Calculated properties

crystal & system & method & remark & result \\
\hline
amorphous In-Ga-Zn oxide (In:Ga:Zn = 3:2:1) & Zn atom (bonded to 4 O; 3.59 Å from the defect) at interstitial H (charge -1; as H on metal; nearest metals Ga at 1.6 Å, In at 2.3 Å, Zn at 2.7 Å, In at 2.8 Å and In at 3.3 Å) & HSE06 on r2SCAN geometries & such values missed their lab check; a learned potential made the glass; usually not the lowest form at this charge & ⁶⁷Zn NMR quadrupolar coupling parameter C_Q 28.2 MHz \\
H-decorated V_O near the interface between the (100) face of orthorhombic HfO2 and amorphous SiO2 & located 0.7 Å inside the orthorhombic HfO2 layer from interface 1 & HISS & one site in one model; the defect moves or rebonds away from this site; the passivant doesn't stay bonded at the defect; its depth differs with its charge; not checked against measurements & passivation reaction energy (negative if exothermic) exchanging atoms with H2 molecules, Fermi level at mid-gap of orthorhombic HfO2 -0.58 eV \\
bare tetragonal SrTiO3(001), TiO2-ended, after 2.5 O per nm² were each replaced by 2 Cl & reaction O(surface) + 2 HCl(g) → 2 Cl(surface) + H2O(g), 1.21 nm² surface cell & r2SCAN+rVV10 & not checked against measurements & ΔEr averaged over coverage from 0 to this value -1.91 eV; mean ΔE_rxn from 0.8 nm⁻² up to this coverage -1.81 eV \\
single Zr_Al defect 5.4 Å beneath the Al-terminated Al3Ti(110) surface & - & rev-vdW-DF2 & - & vertical position of Zr above the clean surface's outermost atoms -5.24 Å; off-site displacement of Zr 0.12 Å; nearest-neighbor Zr–Al distance 2.79 Å; nearest-neighbor Zr–Ti distance 2.86 Å; q_Bader(Zr) 0.48 e; maximum host-atom displacement 0.20 Å \\
clean TiN(100) surface & surface Ti atom (bonded to 5 N, and to O of the adsorbate; 0.2 Å above the adsorbate-free surface's top heavy atom) beside the adsorbed product of the step H2O → OH* + H* (H2O dissociates at a bond to H), coverage 0.86 × 10¹⁴ cm⁻² & RPBE ΔSCF on r2SCAN+rVV10 geometries & its lab check passed, but had no case like this; its calibration, in a metal, may not carry over; the product may have lower forms & Ti 2p3/2 BE (vs. EF, one-point calibration to experiment) 455.51 eV \\
gaseous SiMeCl2 & name: dichloro(methyl)silicon & binary-encounter-Bethe (BEB) theory on G0W0 levels//ωB97X-D3(BJ) & not checked against measurements & Maxwellian electron-impact ionization rate coefficient at Te = 2 eV 3.3e-16 m³/s; Maxwellian electron-impact ionization rate coefficient at Te = 3 eV 2.7e-15 m³/s; Maxwellian electron-impact ionization rate coefficient at Te = 5 eV 1.8e-14 m³/s; Maxwellian electron-impact ionization rate coefficient at Te = 10 eV 9.5e-14 m³/s \\
H-decorated Σ13(510)/[001] STGB in bcc-W & interstitial solute, areal density 1.3 nm⁻² & LAK + Landauer transport & the same calculation in r2SCAN missed its lab check on pure metals' clean boundaries; may not be converged & RA_doped − RA_clean -0.057 fΩ m²; area-specific resistance 0.800 fΩ m²; mean electron reflection probability 38.3 %; ballistic Landauer conductance per unit area 0.4791 ×10¹⁵ S/m² \\
Al(CH3)3(ads) on CH3-precovered Rh(211) with a CH3 areal density of 7.5 × 10^14 cm⁻² & surface cell area 1.07 nm² & r2SCAN+rVV10//rev-vdW-DF2 & the same calculation in rev-vdW-DF2 missed its lab check on clean surfaces; an adsorbed state may be short-lived; it may split as it lands; the slab's lower magnetic state isn't used; it binds differently on the clean surface & coverage-induced change in adsorption energy from the clean surface (positive if weaker) 2.28 eV \\